- As2 C2 F12 N2 Te4 (P2₁/c), at p = 8 GPa: rVV10 calculated E_g (direct) 0.978 eV
- As2 O9 S2 (P2₁/c): optB88-vdW calculated E_g (direct) 4.265 eV
- Cl4 I2 Rb2 Sn1 (I4/mmm): DD-r2SCANH calculated E_g (direct) 3.569 eV, optical transition energy (median) 10.37 eV
- Hf1 O5 W1 (Cm): HSEsol calculated E_g (direct) 2.108 eV
- orpiment (arsenious sulfide), -3.6% strain along [001], no Poisson relaxation: revM11 calculated E_g (direct) 7.937 eV; vs experiment: unstrained As2S3 (phase not stated): smallest direct gap 2.9 eV (single crystal, optical absorption and reflectivity)
- WMoO6, sheet, +2% biaxial strain in its plane: PBE0@PBE calculated E_g (direct) 4.937 eV
- Br1 K1 O3 (P2₁/m), in the unit cell of KO₃Cl: PBEsol calculated E_g (direct) 4.190 eV
- Hg2 S5 Zn3 (R3m), uniaxial strain ε = -1% along [1-100]: LDA calculated E_g (direct) 0.436 eV